{"formula": "the gas-phase protolysis Ta(CH3)3Cl2 + HI → Ta(CH3)2Cl2I + CH4", "xc": "transition-state theory with Eckart tunneling on r2SCAN-D4//ωB97X-D3(BJ)", "remark": "the same calculation in ωB97M-V missed its lab check on rates", "log10 of the rate constant in cm³ molecule⁻¹ s⁻¹ (100 °C, high-pressure limit)": -17.3, "log10 of the rate constant in cm³ molecule⁻¹ s⁻¹ (200 °C, high-pressure limit)": -16.6, "log10 of the rate constant in cm³ molecule⁻¹ s⁻¹ (300 °C, high-pressure limit)": -16.0, "log10 of the rate constant in cm³ molecule⁻¹ s⁻¹ (400 °C, high-pressure limit)": -15.6}
{"formula": "protolytic elimination of HI from TaI5 + CH3CH2OH to form Ta(CH3CH2O)I4 in the gas phase", "xc": "transition-state theory with Eckart tunneling on ωB97M-V//ωB97X-D3(BJ)", "remark": "this method missed its lab check on rates", "log10 of the rate constant in cm³ molecule⁻¹ s⁻¹ (100 °C, high-pressure limit)": -13.4, "log10 of the rate constant in cm³ molecule⁻¹ s⁻¹ (200 °C, high-pressure limit)": -13.7, "log10 of the rate constant in cm³ molecule⁻¹ s⁻¹ (300 °C, high-pressure limit)": -13.9, "log10 of the rate constant in cm³ molecule⁻¹ s⁻¹ (400 °C, high-pressure limit)": -14.0}
{"formula": "protolytic elimination of CH4 from SiH(CH3)(NH2)2 + NH3 to form SiH(NH2)3 in the gas phase", "xc": "transition-state theory with Eckart tunneling on r2SCAN-D4//ωB97X-D3(BJ)", "remark": "the same calculation in ωB97M-V missed its lab check on rates", "log10 of the rate constant in cm³ molecule⁻¹ s⁻¹ (100 °C, high-pressure limit)": -35.7, "log10 of the rate constant in cm³ molecule⁻¹ s⁻¹ (200 °C, high-pressure limit)": -31.4, "log10 of the rate constant in cm³ molecule⁻¹ s⁻¹ (300 °C, high-pressure limit)": -28.4, "log10 of the rate constant in cm³ molecule⁻¹ s⁻¹ (400 °C, high-pressure limit)": -26.3}
{"formula": "gas-phase exchange reaction between SiH[N(CH3)2]3 and Zn(C2H5)2 to form Si(CH2CH3)[N(CH3)2]3 + ZnH(C2H5)", "xc": "transition-state theory with Eckart tunneling on PBE0-D3(BJ)//ωB97X-D3(BJ)", "remark": "not checked against measurements", "log10 of the rate constant in cm³ molecule⁻¹ s⁻¹ (100 °C, high-pressure limit)": -30.7, "log10 of the rate constant in cm³ molecule⁻¹ s⁻¹ (200 °C, high-pressure limit)": -27.8, "log10 of the rate constant in cm³ molecule⁻¹ s⁻¹ (300 °C, high-pressure limit)": -25.9, "log10 of the rate constant in cm³ molecule⁻¹ s⁻¹ (400 °C, high-pressure limit)": -24.6}
{"formula": "gas-phase protolysis Ni(CH2CHCH2)Cp + CH3C(O)OH → Ni(CH2CHCH2)(CH3C(O)O) + CpH", "xc": "transition-state theory with Eckart tunneling on ωB97M-V//ωB97X-D3(BJ)", "remark": "this method missed its lab check on rates; part of the path wasn't followed, so the barrier may be higher", "log10 of the rate constant in cm³ molecule⁻¹ s⁻¹ (100 °C, high-pressure limit)": -23.7, "log10 of the rate constant in cm³ molecule⁻¹ s⁻¹ (200 °C, high-pressure limit)": -22.0, "log10 of the rate constant in cm³ molecule⁻¹ s⁻¹ (300 °C, high-pressure limit)": -20.8, "log10 of the rate constant in cm³ molecule⁻¹ s⁻¹ (400 °C, high-pressure limit)": -19.9}
{"formula": "gas-phase oxidative addition of H2O to Ru(CH2CHCH2)2 to form RuH(CH2CHCH2)2(OH)", "xc": "transition-state theory with Eckart tunneling on r2SCAN-D4//ωB97X-D3(BJ)", "remark": "the same calculation in ωB97M-V missed its lab check on rates; may be far slower at low pressure", "log10 of the rate constant in cm³ molecule⁻¹ s⁻¹ (100 °C, high-pressure limit)": -15.2, "log10 of the rate constant in cm³ molecule⁻¹ s⁻¹ (200 °C, high-pressure limit)": -14.9, "log10 of the rate constant in cm³ molecule⁻¹ s⁻¹ (300 °C, high-pressure limit)": -14.7, "log10 of the rate constant in cm³ molecule⁻¹ s⁻¹ (400 °C, high-pressure limit)": -14.5}
{"formula": "the gas-phase protolysis SiBr2Cl2 + HCl → SiBrCl3 + HBr", "xc": "transition-state theory with Eckart tunneling on ωB97M-V//ωB97X-D3(BJ)", "remark": "this method missed its lab check on rates", "log10 of the rate constant in cm³ molecule⁻¹ s⁻¹ (100 °C, high-pressure limit)": -36.6, "log10 of the rate constant in cm³ molecule⁻¹ s⁻¹ (200 °C, high-pressure limit)": -31.6, "log10 of the rate constant in cm³ molecule⁻¹ s⁻¹ (300 °C, high-pressure limit)": -28.4, "log10 of the rate constant in cm³ molecule⁻¹ s⁻¹ (400 °C, high-pressure limit)": -26.0}
{"formula": "gas-phase oxidative addition of Si2H6 to RuH2(PF3)3 to form RuH2(SiH3)2(PF3)3", "xc": "transition-state theory with Eckart tunneling on r2SCAN-D4//ωB97X-D3(BJ)", "remark": "the same calculation in ωB97M-V missed its lab check on rates; overstated, as the saddle lies below the reactants; may be far slower at low pressure", "log10 of the rate constant in cm³ molecule⁻¹ s⁻¹ (100 °C, high-pressure limit)": -13.0, "log10 of the rate constant in cm³ molecule⁻¹ s⁻¹ (200 °C, high-pressure limit)": -13.5, "log10 of the rate constant in cm³ molecule⁻¹ s⁻¹ (300 °C, high-pressure limit)": -13.8, "log10 of the rate constant in cm³ molecule⁻¹ s⁻¹ (400 °C, high-pressure limit)": -14.0}
{"formula": "gas-phase reaction CoCp(CO)2 + Si(OCH3)(OSiH3)3 → Co(CH3O)(CO)2 + Si(OSiH3)3(cyclo[CHCHCHCHCH])", "case": "second reactant: a molecular model of a methoxy group; surface modeled: silica", "xc": "transition-state theory with Eckart tunneling on PW6B95-D3(BJ)//ωB97X-D3(BJ)", "remark": "not checked against measurements; a lower saddle may exist; needs a change of spin, so may be far slower; another path, which needs no crossing of spins, may set the rate", "log10 of the rate constant in cm³ molecule⁻¹ s⁻¹ (100 °C, triplet path, high-pressure limit)": -39.9, "log10 of the rate constant in cm³ molecule⁻¹ s⁻¹ (200 °C, triplet path, high-pressure limit)": -34.6, "log10 of the rate constant in cm³ molecule⁻¹ s⁻¹ (300 °C, triplet path, high-pressure limit)": -31.4, "log10 of the rate constant in cm³ molecule⁻¹ s⁻¹ (400 °C, triplet path, high-pressure limit)": -29.1}
{"formula": "gas-phase addition Mo((CH3)3CN)2Cl2 + N2H4 → Mo((CH3)3CNH)((CH3)3CN)(NH2NH)Cl2", "xc": "transition-state theory with Eckart tunneling on PW6B95-D3(BJ)//ωB97X-D3(BJ) (ωB97X-V for some structures)", "remark": "not checked against measurements; may be far slower at low pressure", "log10 of the rate constant in cm³ molecule⁻¹ s⁻¹ (100 °C, high-pressure limit)": -23.4, "log10 of the rate constant in cm³ molecule⁻¹ s⁻¹ (200 °C, high-pressure limit)": -21.9, "log10 of the rate constant in cm³ molecule⁻¹ s⁻¹ (300 °C, high-pressure limit)": -20.8, "log10 of the rate constant in cm³ molecule⁻¹ s⁻¹ (400 °C, high-pressure limit)": -20.0}
{"formula": "the gas-phase protolysis NbH3Cp2 + HI → NbH2Cp2I + H2", "xc": "transition-state theory with Eckart tunneling on r2SCAN-D4//ωB97X-D3(BJ)", "remark": "the same calculation in ωB97M-V missed its lab check on rates", "log10 of the rate constant in cm³ molecule⁻¹ s⁻¹ (100 °C, high-pressure limit)": -18.2, "log10 of the rate constant in cm³ molecule⁻¹ s⁻¹ (200 °C, high-pressure limit)": -17.0, "log10 of the rate constant in cm³ molecule⁻¹ s⁻¹ (300 °C, high-pressure limit)": -16.1, "log10 of the rate constant in cm³ molecule⁻¹ s⁻¹ (400 °C, high-pressure limit)": -15.5}
{"formula": "gas-phase ligand exchange NbH3Cp2 + AlCl3 → NbH2Cp2Cl + AlHCl2", "xc": "transition-state theory with Eckart tunneling on PBE0-D3(BJ)//ωB97X-D3(BJ)", "remark": "not checked against measurements; overstated, as the saddle lies below the reactants; the pair may be trapped as a complex", "log10 of the rate constant in cm³ molecule⁻¹ s⁻¹ (100 °C, high-pressure limit)": -18.3, "log10 of the rate constant in cm³ molecule⁻¹ s⁻¹ (200 °C, high-pressure limit)": -16.3, "log10 of the rate constant in cm³ molecule⁻¹ s⁻¹ (300 °C, high-pressure limit)": -15.1, "log10 of the rate constant in cm³ molecule⁻¹ s⁻¹ (400 °C, high-pressure limit)": -14.7}